Formula; Symmetry; Method; Result
rhombohedral BaSr2WO6; R3, no. 146; r²SCAN; volume 15.4 Å³ per atom
cubic LaH2F; Fm-3m, no. 225; r²SCAN; volume 11.1 Å³ per atom
KTiNi5As2; P4/mmm; r²SCAN; formation energy -0.47 eV per atom
Sr2FeN2; I4/mmm; r²SCAN; formation energy -0.64 eV per atom